[PET-OMat-S (machine-learned potential)] ε-gallium(II) telluride [P-6m2] (remark: doubtful: it includes the strain energy of another functional's geometry): E_f = -0.36 eV per atom [experiment: GaTe (C2/m): formation enthalpy = -0.40421 eV/atom (298 K, calorimetry)]
[rev-vdW-DF2] trigonal GeWS3Se [P3m1], pressurized to 3 GPa: lattice constant a = 3.349 Å, c = 11.39 Å, mass per unit volume = 6.478 g/cm3, mean nearest-neighbour (NN) spacing = 2.434 Å, ⟨d⟩ from the Ge site to its 6 NNs = 2.449 Å
[SCAN] tetragonal stannic oxide [I4/m] (remark: doubtful: it includes the strain energy of another functional's geometry): E_f = -1.82 eV per atom [experiment: SnO2 (rutile, P42/mnm): formation enthalpy = -138.8 kcal/mol]
[PET-OMat-S+D3(BJ) (machine-learned potential)] In3As2Sb [P1]: E_f = -0.11 eV per atom